Simulation summary

Compound & Symmetry & Theory & Alloy formation enthalpy from the R-3m parent compounds TiSn3S8 and TiZr3S8 [meV/atom] \\
\hline
TiZr2SnS8 & C2/m, no. 12 & optB86b-vdW & 32.66 \\